Q: What does HSE03 give for tetragonal Sc3Au4 (I4/mmm, #139) (on the lattice of Sc3Cu4)?
A: The calculated bandgap energy is 0.0 eV.

Q: What does DFT (r2SCAN) give for hexagonal TiFe6Ge4Si2 (P6/mmm, #191) (-1.5% uniaxial strain along [1-100]) (remark: doubtful: this method may have relaxed the cell to another structure than the given one)?
A: The strain-induced change in total energy is 2.022 meV atom⁻¹ and the uniaxial stress (tension positive) is -3.333 GPa.